Computed values

At the HSE06 on r2SCAN geometries level, an O atom (bonded to 3 In; 3.05 Å from the defect) at an O vacancy holding one H (charge +1; as H on metal; the missing O was bonded to 3 In and 1 Zn; nearest metals In at 1.9 Å, In at 2.5 Å, In at 2.5 Å, Zn at 2.6 Å and In at 3.3 Å) in amorphous InGaZnO_x (In/Ga/Zn molar ratio 5/1/3) (remark: such values missed their lab check; a learned potential made the glass; includes a lasting rearrangement of the glass) shows a ¹⁷O quadrupolar coupling constant C_Q of 5.00 MHz. At the DD-PBE0 on HSE06 geometries level, a Sn–N defect pair (Sn(Si)–N(Si)) in diamond cubic silicon (charge 0, spin 1/2, about C3v symmetry, nucleus: Si with 3 Si at 2.33 to 2.34 Å and 1 Sn at 2.54 Å, 2.54 Å from the atom with the most spin, mean of 3 alike) shows a Voronoi spin population of the atom of 0.041 electrons.